First-principles data

Compound	Symmetry	System	Theory	Remark	Result
Al(C<sub>2</sub>H<sub>5</sub>)F<sub>2</sub>(ads) → AlF<sub>2</sub>(ads) + C<sub>2</sub>H<sub>5</sub>(ads) on Ni<sub>2</sub>Al<sub>3</sub>(10-11) with Al termination	-	-	RPBE//rev-vdW-DF2	this method puts whole depositions too far uphill	reaction energy for separately adsorbed reactants and products 0.32 eV
titanium trialuminide	I4/mmm, #139	Y on the Ti site (Y<sub>Ti</sub>)	PBEsol on r2SCAN geometries	not checked against measurements	Y impurity formation energy, referenced to bulk Y and bulk Ti 0.98 eV
the reaction AlCpI* → Al(Cp)* + I* on Al-terminated NiAl(100)	-	-	r2SCAN+rVV10//rev-vdW-DF2	the same calculation in rev-vdW-DF2 missed its lab check; an adsorbate's ring lies on the surface, and has nearly left its metal	energy barrier for the surface reaction from the adsorbed initial state 0.17 eV
non-crystalline Ga-Zn oxide of metal composition Ga:Zn = 2:1	-	H atom (of a hydroxyl; nearest O at 0.980 and 1.80 Å; its O has Ga at 1.87 Å (which has 5 O), Ga at 1.98 Å (5 O)) at interstitial H (charge +1; as a hydroxyl; nearest metals Ga at 2.4 Å, Zn at 2.5 Å, Ga at 2.6 Å, Ga at 3.0 Å and Ga at 3.1 Å)	LAK on r2SCAN geometries	such values missed their lab check, which had only other elements; a learned potential made the glass	electric quadrupole coupling constant C_Q of the ²H nucleus 0.242 MHz; quadrupole asymmetry parameter η 0.10